First-principles data

c-ZrO2 (111) slab in vacuum (Fm-3m, 5 cation layers), with 1 adsorbed HF per face in a 45 Å² surface unit cell by r2SCAN+rVV10 (remark: not checked against measurements; the film left that phase as it relaxed, and what it became depends on the search) -> cation interlayer distance d_1,2, counted from the surface and averaged over the two sides of the slab 2.993 Å, cation interlayer distance d_2,3, counted from the surface and averaged over the two sides of the slab 2.987 Å
a free-standing (001) film of 4 cation layers cut from polar orthorhombic (Pca21) HfO2, polar axis c, 1×2 cell, with 1 × (O²⁻ added on the positive face and O²⁻ taken off on the negative face) per 52 Å² cell by r2SCAN+rVV10 (remark: not checked against measurements; it may have no barrier to the lower form; only metastable) -> interlayer separation Δz between cation planes 1 and 2 (plane 1 at the positive polar surface) 2.423 Å, interlayer separation Δz between cation planes 2 and 3 (plane 1 at the positive polar surface) 2.505 Å, interlayer separation Δz between cation planes 3 and 4 (plane 1 at the positive polar surface) 2.441 Å
isolated slab with 8 metal-atom layers built from bulk P42/nmc Hf0.5Zr0.5O2 in the (112) orientation, indexed with a = 3.6 Å, b = 3.6 Å, c = 5.2 Å, Hf and Zr on alternating planes, each surface with 1 × (2 F in place of one O) per 37 Å² by r2SCAN+rVV10 (remark: not checked against measurements; it may have no barrier to the lower form; only metastable) -> interplanar spacing of cation planes 1 and 2, indexed from the surface with the higher vacuum energy level 1.631 Å, interplanar spacing of cation planes 2 and 3, indexed from the surface with the higher vacuum energy level 1.935 Å, interplanar spacing of cation planes 3 and 4, indexed from the surface with the higher vacuum energy level 1.786 Å, interplanar spacing of cation planes 4 and 5, indexed from the surface with the higher vacuum energy level 1.849 Å, interplanar spacing of cation planes 5 and 6, indexed from the surface with the higher vacuum energy level 1.778 Å, interplanar spacing of cation planes 6 and 7, indexed from the surface with the higher vacuum energy level 1.911 Å
free-standing GeO2(100) thin film (rutile, P42/mnm, 6 cation layers), 2×2 slab model with a 51 Å² cross section, 3 HF added to each of its two faces by r2SCAN+rVV10 (remark: not checked against measurements; sensitive to the arrangement of H) -> interplanar spacing of cation planes 1 and 2, indexed from the surface with the higher vacuum energy level 2.207 Å, interplanar spacing of cation planes 2 and 3, indexed from the surface with the higher vacuum energy level 2.199 Å, interplanar spacing of cation planes 3 and 4, indexed from the surface with the higher vacuum energy level 2.200 Å, interplanar spacing of cation planes 4 and 5, indexed from the surface with the higher vacuum energy level 2.200 Å, interplanar spacing of cation planes 5 and 6, indexed from the surface with the higher vacuum energy level 2.202 Å